| crystal | system | theory | remark | result |
|---|---|---|---|---|
| a vacancy of S beside a vacancy of S in the same plane in free-standing monolayer SnS (puckered) | - | HSE06 | the same atoms are lower as another defect; one charge is never the lowest in HSE06 (negative U); such values missed their lab check | (+/0) defect level above the top of the valence band 0.83 eV; (+/0) defect level below the bottom of the conduction band 1.40 eV; defect level ε(+1/0) with respect to the vacuum level -4.38 eV |
| lanthanum replacing hafnium paired with a vacancy of oxygen at the 180-degree domain wall on (110) in polar orthorhombic (Pca21) HfO2 | with the tetragonal pattern reversed and the polar layers in register, charge +1, defect at (0, 0, 0) and (0.25, -0.25, 0.25) of the non-polar parent's cell, 3-fold O site, one defect per 73 Å² of wall, wall moving with oxygen crossing the cation plane | r²SCAN+rVV10 | not checked against measurements; depends on the cell's width | domain-wall motion barrier without the defect, for the same wall area 0.264 eV |